Calculated properties

Cs12Ag6F19 in P-1 | DFT-r2SCAN | volume 23.2 Å³/atom
CsLaIrO6 in P312 | DFT-r2SCAN | volume 20.9 Å³/atom
SrZn2N2 in P-3m1 | DFT-r2SCAN | volume 13.4 Å³/atom
Cs2MnCl6 in Fm-3m | r²SCAN+rVV10 | volume 28.5 Å³/atom